First-principles data

YAgO2 (P63/mmc)
functional: DFT-PBEsol
remark: doubtful
hole effective mass (harmonic mean over directions): 1.400 m0

monoclinic MnCuNaSe$_{2}$ (Cm), -1.6% biaxial strain in the (001) plane
functional: DFT-r2SCAN
electron band mass: 0.22 m0